Calculated properties

When the 5-cation-layer α-Al₂O₃(01-12) slab (corundum, R-3c) in vacuum (indexed on a 4.8 × 4.8 × 13.0 Å cell, bare) is calculated with one-shot HSE06 on r2SCAN+rVV10 orbitals and geometries (remark: this method missed its lab check; the k-mesh can miss a band edge), the ionisation energy (from the bulk band edge, face with the higher vacuum level) is 9.91 eV and the ionisation energy (from the bulk band edge, face with the lower vacuum level) is 8.04 eV. We ran HSE06 on r2SCAN+rVV10 geometries on a Pca2_1 Hf₀.₅Zr₀.₅O₂ (101) slab in vacuum (8 cation layers) (polar axis c, Hf and Zr in alternate planes, with 1 × (OH⁻ added on the positive face and H⁺ added on the negative face) per 37 Å² cell) (remark: not checked against measurements; sensitive to the arrangement of H; the k-mesh can miss a band edge) and found that its ionisation energy (polarization's positive face) is 6.95 eV, its ionisation energy (polarization's negative face) is 6.72 eV, its electron affinity (polarization's positive face) is 1.61 eV, its electron affinity (polarization's negative face) is 1.38 eV and its calculated band gap (counting any surface states) is 5.34 eV.